Computed values

PBEsol gives AcBr2I (Cmcm) (+3% uniaxial strain along [010], other dimensions held) a calculated direct band gap of 2.894 eV.
HSEsol gives orthorhombic ordered Cd₀.₁₂₅Zn₀.₈₇₅Se₀.₂₅Te₀.₇₅ (Pmm2) ((010) in-plane biaxial strain of +1.6%) a calculated direct band gap of 1.613 eV.
HSE06 gives hexagonal Ca₃BSbO₃ (P6₃/mmc) a calculated direct band gap of 3.223 eV.
WC gives monoclinic CsClF₂ (C2/m) a calculated direct band gap of 3.785 eV.
GW (G0W0@PBEsol) gives K3InBr4 (I4/mmm) (+3.6% biaxial strain in the (001) plane) a calculated direct band gap of 4.146 eV.
HSE06 predicts that Ra2MgCaSe4 (P2/m) has a calculated direct band gap of 2.593 eV.
PBE0 gives trigonal In₅AlP₄Sb₂ (P3m1) (+1.5% [11̄00] uniaxial strain) (remark: doubtful) a calculated direct band gap of 0.347 eV.
mTASK predicts that InGa7Se6S2 (P3m1) has a calculated direct band gap of 2.328 eV.
LDA predicts that tetragonal NaMgAsO₄ (I4̄) has a calculated direct band gap of 4.133 eV.
MS2 gives orthorhombic ordered Rb₀.₅Li₀.₅CuBr₂ (I222) a calculated direct band gap of 2.888 eV.
r²SCAN+SOC predicts that rhombohedral CsAuF₆ (cesium hexafluoroaurate) (R3̄m) has a calculated direct band gap of 2.845 eV.
HSE06 predicts that rhombohedral LiBrF₆ (R3̄m) (remark: doubtful: two programs disagree under PBEsol) has a calculated direct band gap of 4.840 eV.